DFT results

r²SCAN predicts that Cr10 Re1 W1 [P-1] ((001) plane strained biaxially by +2%) has a longest distance from Re to its first shell of neighbours of 2.951 Å and a strain normal to the (001) plane of -1.492 %.
r2SCAN+D3(BJ) gives Mo2 Re1 S8 V1 [Imm2] ((010) plane strained biaxially by -2.4%) a longest distance from Re to its first shell of neighbours of 2.358 Å and a strain normal to the (010) plane of 0.965 %.
rVV10 predicts that Mo4ReS9Te [Cm] (-1.6% biaxial strain in the (001) plane) has a longest distance from Re to its first shell of neighbours of 2.430 Å and a strain normal to the (001) plane of 1.619 %.
r2SCAN+D3(BJ) gives Mo3 Re1 S6 Te2 [Cm] (pressure: 6 GPa) a longest distance from Re to its first shell of neighbours of 2.372 Å and a change in volume of -9.156 %.